When ZrSi [Cmcm, no. 63] is calculated with PBEsol + defect scattering theory (remark: not checked against measurements; this defect holds the excess only above a site fraction of about 3e-15 at 400 °C), the residual resistivity per at.% excess Si (dilute limit, off-center Si on the Zr site as the compensating defect) is 34.6 μΩ·cm.
We ran RPBE + defect scattering theory on HfSi [Pnma, no. 62] (remark: not checked against measurements; this defect holds the excess only above a site fraction of about 1e-08 at 400 °C; only the initial slope, as a whole at.% may add far less; spin-orbit coupling would change it) and found that its residual resistivity per at.% excess Si in the dilute limit, with Si_Hf antisite defects is 48.3 μΩ·cm.
When Pd₂Si [P6̄2m, no. 189] is calculated with RPBE + defect scattering theory (remark: not checked against measurements; the crystal distorts easily, so it may depend on the cell; a host atom left its site as it relaxed; may depend on the cell's size; may not be converged with the cell's size), the residual resistivity per at.% excess Si (dilute limit, Si interstitials as the compensating defect) is 53.6 μΩ·cm.
When NiSi [Pnma, no. 62] is calculated with r²SCAN + defect scattering theory (remark: not checked against measurements; this defect holds the excess only below a site fraction of about 1e-02 at 400 °C), the residual resistivity per at.% excess Si in the dilute limit, with Ni vacancies as the compensating defect is 22.4 μΩ·cm.